| Formula | Space group | Case | Functional | Result |
|---|---|---|---|---|
| orthorhombic TiMoPtAl5 | Pmm2, #25 | - | PET-OMat-S (machine-learned potential) | formation energy -0.49 eV per atom |
| trigonal Na2CdSTe | P3m1, #156 | - | DFT-LDA | electron band mass 0.11 m_e |
| laitakarite (Bi4Se3) | R-3m | +1% biaxial strain in the (0001) plane | SevenNet-0+D3(BJ) (machine-learned potential) | strain energy per atom 0.637 meV per atom; mean in-plane stress (negative in compression) 0.332 GPa |
| orthorhombic CsRbTe2 | Pmc21, #26 | biaxially strained by +2% in the (001) plane | PET-OMat-S+D3(BJ) (machine-learned potential) | volume 42.3 Å³ per atom |